Computed values

A Si atom (in Cl4Si2; bonded to Cl and Si, and to O of the surface) of the adsorbed product of the step O-Si(SiCl3)Cl2* + H → O-Si(SiCl3)Cl* + HCl (earlier: Si2Cl6 binds at O-H and loses Cl as HCl; SiCl3 = trichlorosilyl) on (101)-oriented α-cristobalite SiO2 with a single-silanol surface concentration of 4.9 × 10¹⁴ cm⁻² (surface coverage 0.61 nm⁻²) was studied in PBEsol ΔSCF on r²SCAN+rVV10 geometries (remark: its lab check passed, but had no case like this; the product may have lower forms), where its core-level Si 2p3/2 binding energy (from the vacuum level of the adsorbate-free surface, calibrated to one measured line) equals 107.63 eV and its core-level Si 2p3/2 binding-energy shift (relative to the substrate's own line) equals -0.77 eV.
Within ωB97M-V//r²SCAN+rVV10, the reaction O-H* + HfI4 → O-HfI3* + HI at a full inhibitor layer of ethanol (bound by EtOH + OH* → C2H5O* + H2O; 5.9 per nm²) on amorphous HfO2 with 6.7 OH per nm² (1.19 nm² cell) (remark: not checked against measurements; a lower path may exist; an unconfirmed saddle; one patch of a glass that a learned potential made) is found to have a transition-state energy (relative to the separated reactants) of -0.47 eV, an activation barrier (from the adsorbed state) of 0.41 eV and a shift of the transition-state energy by the inhibitor (inhibited less uninhibited surface, each at its best site) of 1.79 eV.
Within r²SCAN+rVV10, the reaction Si2H6(g) → SiH3* + SiH3* (dissociative adsorption; the two halves go to facing atoms of two dimer rows) at whichever two nearby dimer atoms give the lowest path (bare Si and bare Si) on clean Si(001)-2×1, calculated in a cell of four dimers (1.18 nm² cell) (remark: this method missed its lab check on barriers; a spin crossing wasn't calculated; a state with two lone dangling bonds may have a lower, spin-polarized form) is found to have an activation barrier (from the adsorbed state) of 0.49 eV, a transition-state energy (relative to the separated reactants) of -0.14 eV and an overall barrier (largest rise from any state to a later one) of 0.49 eV.
An O atom (bonded to 1 Ga and 3 Zn; 3.86 Å from the defect) at interstitial H (charge +1; as a hydroxyl; nearest metals Zn at 2.3 Å, Ga at 2.4 Å, Ga at 2.8 Å, Zn at 3.0 Å and Zn at 3.1 Å) in amorphous oxide of Ga and Zn in the atomic ratio 1:2 was studied in LAK on r²SCAN geometries (remark: such values missed their lab check; a learned potential made the glass; includes a lasting rearrangement of the glass), where its quadrupole coupling C_Q of ¹⁷O equals -1.66 MHz.
Within PBEsol on HSE06 geometries, interstitial H (charge +1; 5.4 Å into the amorphous SiO2 from the interface; nearest its centre are H at 0.0 Å, O at 1.0 Å and O at 2.1 Å) in a stack of SiO2/Si(001) (model 2) (remark: atoms' shifts narrowly missed their lab check; one small model of the interface) is found to have an initial-state O 1s binding-energy shift caused by the defect (one atom 3.8 Å from the defect's centre) of 0.61 eV and an initial-state Si 2p binding-energy shift caused by the defect (one atom 3.9 Å from the defect's centre) of 0.61 eV.
O_i–Al_Zn in InGaZnO4 (space group P2/m) (Ga and Zn ordered in rows, charge -1, C1 symmetry, local vibrational mode: the 2nd highest of 5 found about its light atoms) was studied in HSE06 at r²SCAN's lattice (remark: its lab check passed, but had no case like this; further local modes may be missing), where its harmonic wavenumber (84-site cell, one k-point) equals 913 cm-1.
H_i–Si_Al in alpha-Al2O3 (space group R-3c) (charge +1, spin 1/2, about C1 symmetry, nucleus: O with 4 Al at 1.85 to 2.00 Å and 1 H at 2.03 Å, 2.03 Å from the atom with the most spin) was studied in r²SCAN on HSE06 geometries (remark: this charge is never the stable one), where its quadrupole coupling eQVzz/h of ¹⁷O equals 2.16 MHz and its net spin on the atom (in its Voronoi cell) equals 0.055 electrons.
Within LAK + Boltzmann transport with a constant mean free path, Lu2Ni2In (space group P4/mbm) (r2SCAN-relaxed structure) (remark: not checked against measurements) is found to have a transverse orbital magnetoresistance Δρ/ρ (averaged over three axes, with field times mean free path at 100 T nm) of 2.8 %, a transverse orbital magnetoresistance Δρ/ρ (averaged over three axes, with field times mean free path at 1000 T nm) of 66 %, a longitudinal orbital magnetoresistance Δρ/ρ (averaged over three axes, with field times mean free path at 100 T nm) of 0.68 % and a longitudinal orbital magnetoresistance Δρ/ρ (averaged over three axes, with field times mean free path at 1000 T nm) of 10 %.
the reaction Ru(MeCp)2* + O* → Ru(MeCp)* + cyclo[C(CH3)(O)CHCHCHCH]* on Ru(0001) was studied in harmonic transition-state theory on rev-vdW-DF2 (remark: this method missed its lab check on barriers; only an estimate, as no saddle converged), where its log10 of the forward rate constant in s⁻¹ (200 °C, per site at unit coverages) equals 2.6, its log10 of the forward rate constant in s⁻¹ (300 °C, per site at unit coverages) equals 4.4, its log10 of the forward rate constant in s⁻¹ (400 °C, per site at unit coverages) equals 5.7 and its log10 of the backward rate constant in s⁻¹ (300 °C, per site at unit coverages) equals -2.9.
Within HSE06 on r²SCAN geometries, an O atom (neighbours Zn at 1.96 Å (which has 4 O), Zn at 2.02 Å (4 O), In at 2.26 Å (5 O), In at 2.27 Å (6 O); 2.52 Å from the defect) at an O vacancy (charge +2; the missing O was bonded to 2 In and 1 Zn; nearest metals In at 2.1 Å, Zn at 2.2 Å, In at 2.3 Å, Zn at 2.9 Å and In at 2.9 Å) in amorphous In-Zn oxide (In:Zn = 1:1) (remark: such values missed their lab check; a learned potential made the glass) is found to have a quadrupole coupling C_Q of ¹⁷O of -3.02 MHz and a field-gradient asymmetry η of 0.38.
Within r²SCAN+rVV10, the etch step (*N)2TiF2 + H2O(g) → (*N)TiF2(OH) + *NH (H2O breaking the Ti-N back bond; once the site has reacted with 1 HF; Ti in place of the reacting Si atom; the site also has a dative bond to *NH2) on β-Si3N4(0001) with 6.0 NH2 and 6.0 NH per nm² (1.50 nm² cell) (remark: charges from the smooth valence density) is found to have a total Bader charge of the atoms that came from the gas (at the transition state) of -0.09 e and a total Bader charge of the atoms that came from the gas (with the products adsorbed) of -0.15 e.
Within r²SCAN on HSE06 geometries, a N_i center in bixbyite In2O3 (space group Ia-3) (charge +1, spin 1, about C1 symmetry, nucleus: In with 6 O at 2.07 to 2.25 Å, 2.94 Å from the atom with the most spin) is found to have a quadrupole coupling eQVzz/h of ¹¹⁵In of 241 MHz and a net spin on the atom (in its Voronoi cell) of 0.011 electrons.
the aqueous conversion of [CeCl(H2O)7]³⁺ (square antiprismatic, singlet) to [CeCl(H2O)8]³⁺ (capped square antiprismatic, singlet) (balanced by liquid water) was studied in ωB97M-V/SMD//B3LYP-D4 with 12 explicit outer waters and a learned potential's vibrations (remark: not checked against measurements; unsure by about 10 kJ/mol), where its standard Gibbs energy change at 25 °C equals 0.0 kJ/mol.
Within B2GP-PLYP-D3(BJ)//ωB97X-D3(BJ), gas-phase WOF4(AsH3) fragmentation yielding WOF4 and AsH3 (remark: not checked against measurements) is found to have a bond dissociation energy at 0 K of 0.49 eV.
Al2Lu (space group Fd-3m) was studied in r²SCAN + defect scattering theory (remark: not checked against measurements; this defect holds the excess only below a site fraction of about 2e-13 at 400 °C), where its residual resistivity per at.% of excess Lu (dilute limit, with Al vacancy as the compensating defect) equals 74.4 μΩ cm.
Within r²SCAN+rVV10 with HSE06 band edges, an Y_Al center in ordered In0.75Al0.25As (space group P-43m) (ordered structure, atoms exchanged with the bulk elements) (remark: not checked against measurements) is found to have a formation energy with Fermi level in mid gap of -0.79 eV and a most stable charge with Fermi level in mid gap of 0.00 e.
Within harmonic transition-state theory on r²SCAN+rVV10//rev-vdW-DF2, CCHNC* → CHC* + CN* on Co/Si-terminated CoSi(100) (remark: the same calculation in rev-vdW-DF2 missed its lab check on barriers; the slab's lower magnetic state isn't used) is found to have a log10 of the forward rate constant in s⁻¹ (200 °C) of 3.5, a log10 of the forward rate constant in s⁻¹ (300 °C) of 5.3, a log10 of the forward rate constant in s⁻¹ (400 °C) of 6.6 and a log10 of the backward rate constant in s⁻¹ (300 °C, per site at unit coverages) of 6.2.
An In atom (bonded to 5 O; 2.04 Å from the defect) at an O vacancy (charge +2; the missing O was bonded to 2 In and 2 Zn; nearest metals In at 2.0 Å, Zn at 2.4 Å, In at 2.7 Å, Zn at 2.8 Å and In at 3.4 Å) in amorphous mixed oxide of indium, gallium and zinc in the atomic proportions 4:1:1 was studied in DFT-r2SCAN (remark: such values missed their lab check, which had only other elements; a learned potential made the glass; includes a lasting rearrangement of the glass; the sign means little, as η is near 1), where its quadrupole coupling C_Q of ¹¹⁵In equals 294 MHz and its field-gradient asymmetry η equals 0.94.
ScNiB4 (space group Pbam) (r2SCAN-optimized geometry with lattice parameters c < a < b) was studied in DFT-r2SCAN, where its mean Fermi velocity equals 3.83 ×10⁵ m/s.
Within HSE06+D3(BJ)//r²SCAN+rVV10, Cu_1 on clean MgO(100) (remark: the same calculation in r2SCAN+rVV10 missed its lab check on metal adatoms) is found to have an adsorption energy from the free atom (negative if bound) of -1.100 eV.
Within DFT-r2SCAN, interstitial H in zinc-blende AlAs (space group F-43m) (charge -1, C2v symmetry, local vibrational mode: the highest of 4) (remark: the cell may be too small) is found to have a harmonic wavenumber of 1129 cm-1, a harmonic wavenumber (64-site cell, one k-point) of 1135 cm-1 and a harmonic wavenumber (D in place of the defect's H) of 801 cm-1.
SF4 on clean Mo(110) (coverage 0.89 per nm², reacted: split into S (on Mo) and 4 × F (on Mo), 4 S-F bonds opened) was studied in r²SCAN+rVV10 (remark: this method missed its lab check; other products may be lower), where its reactive adsorption energy from the gas (negative if exothermic) equals -12.30 eV.
Within DFT-HSE06, an O vacancy holding two H in amorphous In-Ga oxide (In:Ga = 1:1) (remark: a learned potential made the glass; not checked against measurements) is found to have a standard deviation over sites of the reaction energy per H of filling the vacancy from H2 gas (charge 0 when empty and 0 when filled, Fermi level at the conduction band minimum) of 0.19 eV and a standard deviation over sites of the reaction energy per H of filling the vacancy from H2 gas (charge +2 when empty and 0 when filled, Fermi level at the conduction band minimum) of 0.40 eV.
Within DFT-HSE06, interstitial O next to interstitial O in HfZrO4 (space group Pc) (polar orthorhombic phase, Hf and Zr in alternate (001) planes, charge +1, spin 1/2, about C1 symmetry, nucleus: O with 2 Hf at 2.04 to 2.15 Å and 1 Zr at 2.19 Å, 2.44 Å from the atom with the most spin) (remark: this charge is never the stable one) is found to have a net p spin on the atom (in its PAW sphere) of 0.046 electrons.